Simulation summary

DFT-PBEsol gives a (110) slab of MnAu2Ga in Fm-3m, no. 225 (d_slab = 8.9 Å) a net moment of 1.06 μB per atom.

mBEEF gives a Pd atom occupying a Ru lattice site (PdRu) (site 2 of 3) in Ru5NiAl6 in P4/mmm, no. 123 (1-in-20 replacement) a density of states within about 0.4 eV of the Fermi level of 0.564 states/eV per atom.

DFT-PBEsol predicts that an Y atom occupying a Ca lattice site (YCa) in Ca2SiS4 in Fddd, no. 70 (1-in-8 replacement) (remark: doubtful) has a net spin moment of the cell of 0.232 μB and a largest spin moment on one atom of 0.043 μB.

mBEEF predicts that Zn substituting for Mn in MnAl12 in Im-3 (1 in 4) (remark: doubtful: it includes the strain energy of another functional's geometry) has a substitution energy of 2.13 eV.